formula & space group & case & functional & result \\
\hline
Ho2CdGe2 & P4/mbm & (301) surface & r²SCAN & specific surface energy 1.22 J/m^2 \\
triclinic Bi₇AlTi₁₆O₄₄ & P1, #1 & - & r²SCANh & volume 12.1 Å3/atom \\
orthorhombic Nb₈Mo₇AsO₃₂ & Fmm2, #42 & - & r²SCAN+U & highest magnetic moment on any atom 1.69 μB; saturation magnetic polarisation Js 0.06 T; energy advantage of parallel spin alignment over the best alternative arrangement -53 meV per magnetic atom \\
(112)-oriented tetragonal CdZnS₂ surface & P4̄m2, #115 & - & r²SCAN & ionisation energy 6.26 eV \\
RbCu2I3 & Pnma & (210) surface & r²SCAN & specific surface energy 0.14 J/m^2 \\
orthorhombic K₂AsP₂ & Fddd, #70 & - & optB86b-vdW & D_calc 2.47 g/cm3; formation energy ΔEcp relative to the most competing phases 16 meV per atom \\
cubic Ca₄Ta₆O₁₉ & I23, #197 & - & HSE & computed minimum direct energy gap 4.32 eV; bandgap calculated with spin–orbit coupling (SOC) 4.33 eV \\
Sc2IrAg & Fm-3m & - & r²SCAN+rVV10 & shear modulus G 41 GPa; Young's modulus 112 GPa \\
(0001)-oriented rhombohedral Li₂Sm₂Zn₁₅ surface & R3̄m, #166 & - & r²SCAN & r2SCAN E_ads(H₂, molecular) -0.19 eV \\
CaCdGa & C2/m & - & r²SCAN+rVV10 & particle elongation (Gibbs–Wulff construction) 1.14; flatness of the equilibrium crystal shape 1.1; percentage area of the main crystallographic form in the equilibrium habit 24 %; weighted surface energy of the Wulff shape 0.974 J/m^2; energy of formation of a 5 nm nanocrystal -0.301 eV per atom; sphericity of the equilibrium crystal shape 0.94 \\
(011̄)-oriented triclinic Ag₈Zn₃CoSc₄F₂₈ surface & P1̄, #2 & - & r²SCAN & specific surface energy 0.47 J/m^2 \\
MnPt4Cu3 & I4/mmm & neutral Pt vacancy, Pt-rich & r²SCAN & defect formation energy 1.75 eV \\
W & Im-3m & dilute Ge solute & r²SCAN & W-site substitutional solution enthalpy of Ge 1.19 eV; E_sol(Ge_W) at the solubility limit 1.19 eV; misfit volume of substitutional germanium on the tungsten sublattice -1.5 Å³ \\
orthorhombic ZrCrSi & Pnma, #62 & no spin & r²SCAN & computed E_gap 0.00 eV \\
FeB-type HfSi & Pnma & - & r²SCAN+rVV10 & shear modulus G 106 GPa; Young's modulus 261 GPa \\
rhombohedral tristrontium aluminate & R32, #155 & - & r²SCAN & D_calc 4.07 g/cm3; formation energy ΔEcp relative to the most competing phases 17 meV per atom; cohesive energy per atom 5.88 eV per atom \\
Mg2CdZn2Se5 & I-4m2 & - & r²SCAN+rVV10 & ΔEf -1.04 eV per atom \\
monoclinic PbGe₃S₄ & Pm, #6 & - & r²SCAN & D_calc 4.99 g/cm3; formation energy ΔEcp relative to the most competing phases 76 meV per atom; cohesive energy per atom 3.62 eV per atom \\
ZnAl2GeN4 & I-42m & interstitial Ni & the study of a defect (r²SCAN, against HSE06's band edges) & formation energy of the defect with the Fermi level at mid-gap, under growth conditions that favour it 5.42 eV; ΔEf of the interstitial (EF at mid-gap, μ of the pure element) 4.32 eV \\
La3Cu3Bi4 & I-43d & - & r²SCAN+rVV10 & volume 25.2 Å3/atom \\
rhombohedral PdTl₂As & R3m, #160 & - & r²SCAN+rVV10 & D_calc 9.63 g/cm3; cohesive energy per atom 3.22 eV per atom; D(EF) 0.24 per eV per atom \\
tetragonal Nb₇RhGa₂₄ & P4/mmm, #123 & - & r²SCAN & ΔEf -0.31 eV per atom \\
tetragonal Ba₃In₂O₅Cl₂ & I4/mmm, #139 & - & r²SCAN+rVV10 & electron DOS mass 0.36 m_e; hole density-of-states effective mass 2.37 m_e; closest approach in energy of the next band to the lowest conduction band in the vicinity of the CBM 0.97 eV; effective electron mass mn* in the direction of lowest mass 0.27 m_e; largest principal value of the conduction-band effective mass tensor 0.78 m_e; splitting between the spin-up and spin-down conduction band minima 0.00 eV \\
CaInN & P4/nmm & - & r²SCAN & incompressibility 77 GPa \\